Formula & Space group & System & Functional & Remark & Result \\
\hline
[Pd(NH3)(OH)(H2O)2]⁺ in aqueous solution & - & square planar, singlet & B3LYP-D4/C-PCM with 12 explicit outer waters & - & mean coordination bond length ⟨Pd–NH3⟩ 2.024 Å; mean Pd–O(hydroxido) bond length 1.996 Å; average Pd–OH₂ bond length 2.091 Å; number of H-bonds donated to outer-shell waters 8; nHB accepted from outer-shell waters 5 \\
sphalerite-structure AlN:(Mg,Ti) with 8.33 at.% Mg and 8.33 at.% Ti relative to all cations & - & stress-free, one quasi-random Al40Mg4Ti4N48 cell & r²SCAN+rVV10 & not checked against measurements & a-axis lattice constant 4.410 Å \\
aqueous complexation reaction [AuCl2(H2O)2]⁺ + Cl⁻ = [AuCl3(H2O)]⁰ + H2O & - & - & ωB97M-V/SMD//B3LYP-D4 with no outer waters & this method missed its lab check; the method's mean absolute error on like measurements is 8.1 log units & log K for binding at 25 °C 19.0; standard Gibbs free energy change for the reaction at 25 °C -108.5 kJ/mol \\
4H-SiC & P63mc & interstitial F & r²SCAN with HSE06 band edges & a lower state may be missing; the host's gap may be too narrow & charge-state transition level (+/-) referenced to the VBM 0.99 eV; charge-state transition level (+/-) under the CBM 2.15 eV \\
vacancy left by removing one Si atom from the Si/Ti-terminated (010) surface of FeB-type TiSi & - & ideal cut & PBEsol & the same calculation in r2SCAN missed its lab check on pure metals' adatoms; this ideal face wouldn't be stable in equilibrium & hopping barrier along [001] 2.36 eV; total activation energy of diffusion (E_form + E_mig) in the [001] direction, stoichiometric crystal at 300 °C 3.73 eV; migration energy perpendicular to [001] 1.14 eV; activation energy for diffusion perpendicular to [001] (formation + migration), stoichiometric crystal at 300 °C 2.51 eV \\
interstitial Pt inside the layer in free-standing monolayer 1T-PtSe2 & - & - & HSE06 & - & favored charge state with the Fermi energy at the gap centre 0.00 e; most positive stable charge state 1 e; minimum stable defect charge q_min -1 e \\
Ge2 Ni1 Y1 & Cmcm, orthorhombic & r2SCAN structure, axes a < c < b & HSE06 + Boltzmann transport with a constant mean free path & the same calculation in r2SCAN missed its lab check & single-band carrier concentration at 295 K from the absolute value of the mean RH 2.54 ×10²² cm⁻³; ratio of Hall mobility to mean free path (in nm) at 295 K 1.65 cm2/V·s \\
amorphous In-Ga-Zn oxide (In:Ga:Zn = 2:2:1) & - & In atom (bonded to 5 O; 3.14 Å from the defect) at interstitial H (charge -1; as H on metal; nearest metals In at 1.8 Å, In at 2.0 Å, Ga at 2.8 Å, In at 3.1 Å and Zn at 3.2 Å) & LAK on r²SCAN geometries & such values missed their lab check, which had only other elements; a learned potential made the glass; usually not the lowest form at this charge & QCC C_Q for In-115 315 MHz \\
isolated Cu adatom on NH-terminated TiN(111) (1 ML NH on the sites of the next N layer) & - & - & rev-vdW-DF2 & the same calculation in r2SCAN+rVV10 missed its lab check on barriers; an idealized termination & adatom migration barrier for hopping in the most favourable direction 0.634 eV \\
α-cristobalite SiO2(101) surface with a single-silanol density of 4.9 nm⁻² & - & reaction O-SiMe3* + O → O-SiMe2(CH2)* + OH (hydrogen abstraction by a radical; following O-H* + SiMe3(NMe2) → O-SiMe3* + HNMe2; the grafted Si is bonded to one O of the surface), 1.63 nm² cell & r²SCAN+rVV10 & not checked against measurements & Ea from the adsorbed state 0.02 eV; energy of the transition state above the separated reactants -0.02 eV; ΔE‡_rev (adsorbed products) 0.35 eV; overall kinetic barrier for reaction and desorption (largest cumulative climb between any state and a later one) 0.17 eV \\
InGaZnO4 (amorphous) & - & Zn atom (bonded to 4 O; 2.69 Å from the defect) at an O vacancy (charge 0; the missing O was bonded to 1 Ga and 3 Zn; nearest metals Ga at 1.5 Å, Zn at 1.5 Å, Zn at 2.6 Å, Zn at 2.7 Å and Ga at 3.6 Å) & r²SCAN & not checked against measurements; a learned potential made the glass; with the core hole its sign may differ & initial-state ΔBE(Zn 1s) vs. the Zn mean in the defect-free film 0.52 eV; change in the atom's initial-state Zn 1s binding energy on introducing the defect 0.01 eV \\
the reaction SiHN(C(CH3)(NCH(CH3)2))(CH(CH3)2)* → SiN(C(CH3)(NCH(CH3)2))(CH(CH3)2)* + H* on Si-terminated NiSi2(111) & - & - & harmonic transition-state theory on rev-vdW-DF2 & this method missed its lab check on barriers & log10 of the forward rate constant in s⁻¹ at 200 °C 8.7; log10 of the forward rate constant in s⁻¹ at 300 °C 9.4; log10 of the forward rate constant in s⁻¹ at 400 °C 9.9; log10 of the reverse rate constant in s⁻¹ at 300 °C, per site at unit coverages 8.9 \\